Computed values

According to r2SCAN meta-GGA, ZnCd5S4Te2 (P3m1, #156) has an elastic stiffness c33 of 93.05 GPa, an elastic stiffness c44 of 12.96 GPa, a Poisson's ratio (Voigt–Reuss–Hill average) of 0.365, a v_L (polycrystal) of 3.795 km s⁻¹, a polycrystalline transverse sound velocity of 1.748 km s⁻¹ and a Debye temperature Θ_D from the average sound velocity of 194.7 K.